Computed values

| formula | symmetry | case | theory | remark | hydrolysis energy (forming HCl) [eV per H₂O] |
|---|---|---|---|---|---|
| monoclinic GdRb3Cl6 | P2_1/c, #14 | - | r2SCAN+rVV10 | the crystal is unstable | 0.13 |
| trigonal GdSrNaCl6 | P3, #143 | - | r2SCAN+rVV10 | - | -0.05 |
| monoclinic S18Cl2 | C2, #5 | anion: Cl, start: crystal | r2SCAN+D4 | the crystal is unstable | -0.66 |
| monoclinic GdRbCs2Cl6 | P2_1/c, #14 | - | r2SCAN+rVV10 | the crystal is unstable | 0.00 |